Crystal	Space group	Case	Method	Theoretical energy band gap [eV]	expt.
As1 Au2 In1 S4	P1	pressurized to 6 GPa	HISS	1.24	-
Al3 As5 B1 Ga1	R3m	-	HSE06 hybrid DFT	0.84	-
CaCdHgF6	Imm2	-	DD-PBE0	6.75	-
ZrMo2Se8	P-3m1	-	SCAN0	1.33	-
Be1 Cd1 S4 Zn2	P-42m	keeping the BeZn2CdSe4 lattice	HSE06 hybrid DFT	2.70	-
Cs3 F4 Tl1	R3m	biaxial ε∥ = -2%, (0001) plane	GW (G₀W₀@r2SCAN)	6.65	-
Li1 Te2 Y1	P3m1	-	r2SCAN meta-GGA	1.71	-
SnSeTe	C2/m	-	HSE06 hybrid DFT	0.00	-
As1 Cu1 In2 Se2	I-4m2	-	r2SCAN+D3(BJ)	0.00	-
ordered Na0.5K0.5In0.5Ga0.5F3	F-43m	+3% [001]/[110] shear strain	MS0	4.37	-
As4 Ge3	Fd-3m	-	HSE06 hybrid DFT	0.00	-
Mg3ZnO4	Cmmm	+2.4% biaxial strain in the (001) plane	SCAN0	6.09	-
Ba2 O6 Se1 Zn1	Fm-3m	-	DFT-LDA	0.00	-
Ba1 F6 Sn1	R-3m	-	r2SCAN-L	5.34	-
ordered SrS0.5Se0.5	R3m	-	GLLB-SC	4.80	-
LaPdSn	P-62m	+3% uniaxial strain along [11-20]	DFT (PBEsol)	0.00	-
Mg1 Pb1 S4 Sn1 Zn1	P2/m	-1.2% [010] uniaxial strain	HSE06 hybrid DFT	0.39	-
Ir1 Ru7	Fm-3m	keeping the IrPt7 lattice	HSE03	0.00	-
VTa3CN3	P3m1	on the lattice of VW3CN3	HSE06 hybrid DFT	0.00	-
As2 Ca1 Cu2	P-3m1	-	MS2	0.00	-
ordered Hg0.25Zn0.75S0.75Te0.25	R3m	+0.8% [1-100] uniaxial strain	HSE06 hybrid DFT	0.00	-
C4 Ge2 Si5 Ta1	P3m1	-	HSE06 hybrid DFT	0.00	-
Hf2 S5 Te1 W1	P3m1	-	HSE06+D3(BJ)	0.00	-
Sc1 Sr2	R-3m	-	HISS	0.00	-
ordered K0.5Na0.5BaBr3	R3	biaxial ε∥ = -1.5%, (0001) plane	HSE06 hybrid DFT	5.78	-
Pb3 Si2 Sn3	P3m1	ε_biax = +1% in the (0001) plane, all other strains zero	HSE06 hybrid DFT	0.00	-
O6 Pb1 Sr2 Ti1	C2/m	-	SOGGA	1.67	-
CdSnSe2	P4/mmm	-	MGGAC	0.00	-
Ac1 Na2 Se4 Y1	P2/m	-	DFT (PBEsol)	1.96	-
AlB2N3	P-4m2	+1.5% biaxial strain in the (001) plane, other dimensions held	r2SCAN+D3(BJ)	2.94	-
Cu1 Mo1 Pt1	P-6m2	-	HSE06 hybrid DFT	0.00	-
trigonal Se	P3_121	-	GW (G₀W₀@HSE06)	1.91	band gap 1.86 eV